Calculated properties

F_ad on IrSi(011) (Si termination), cell convention b < a < c, F, 1.3 nm⁻², minimum-energy site by r2SCAN+rVV10 on rescaled rev-vdW-DF2 geometries (remark: the same calculation in rev-vdW-DF2 missed its lab check on pure metals) => energy of HF(g) → adsorbed F + ½ H2(g), negative if exothermic -1.82 eV
clean InN(10-10) surface, reaction AlCH3(g) → AlCH3* (adsorption of a growth species), 1.61 nm² supercell by RPBE//r2SCAN+rVV10 (remark: not checked against measurements) => adsorption energy E_ad (more negative means stronger binding) -3.54 eV
atomic B on the Si-terminated hexagonal MoSi2(10-11) surface, B coverage 1.4 atoms/nm², lowest-energy site by r2SCAN+rVV10 on rescaled rev-vdW-DF2 geometries (remark: the same calculation in rev-vdW-DF2 missed its lab check on pure metals) => boron adsorption energy ΔE_ads referenced to BH3(g) − 3/2 H2(g) (negative values are exothermic) -0.92 eV
Cl(ads) on the (Al,Co)-terminated (110) face of CoAl, Cl coverage 1.5 atoms/nm², lowest-energy site by rev-vdW-DF2 (remark: this method missed its lab check on pure metals) => energy of HCl(g) → adsorbed Cl + ½ H2(g), negative if exothermic -1.53 eV
atomic P on the Si/Ti-terminated TiSi(210) surface, axes b < c < a, 1.0 P atoms/nm², most stable site by RPBE on rescaled rev-vdW-DF2 geometries (remark: the same calculation in rev-vdW-DF2 missed its lab check on pure metals) => phosphorus adsorption energy ΔE_ads referenced to PH3(g) − 3/2 H2(g) (negative values are exothermic) -0.69 eV
atomic H adsorbate on the Mo(111) slab, H coverage 1.9 atoms/nm², lowest-energy site by RPBE on rescaled rev-vdW-DF2 geometries (remark: the same calculation in rev-vdW-DF2 missed its lab check on pure metals) => adsorption energy per H atom with respect to H2 gas (negative when exothermic) -0.48 eV
atomic C on the Ti(0001) surface, 1.9 C atoms/nm², most stable site by BEEF-vdW on rescaled rev-vdW-DF2 geometries (remark: the same calculation in rev-vdW-DF2 missed its lab check on pure metals; magnetic, but relaxed without spin) => adsorption energy E_ads of C referenced to CH4(g) − 2 H2(g) (negative when exothermic) 0.56 eV